At the r²SCAN+rVV10 level, CsRbS (P42/mmc) shows a CBM effective mass of 0.36 m_0.
According to SG4, Ti3SiC (Pm-3m) has a Hill-averaged Poisson ratio of 0.365, a polycrystalline P-wave velocity of 7.383 km s⁻¹, a transverse elastic wave velocity in the polycrystal of 3.400 km s⁻¹ and a Debye temperature Θ_D from the average sound velocity of 477.3 K.
At the MACE-MPA-0 (machine-learned potential) level, MgCdZn3SSe4 (Cm) shows a transverse elastic wave velocity in the polycrystal of 2.149 km s⁻¹ and a Debye temperature Θ_D from the average sound velocity of 245.6 K.
At the r²SCAN+rVV10 level, Ti2ZrNi (P4/mmm) shows a computed band gap of 0.00 eV.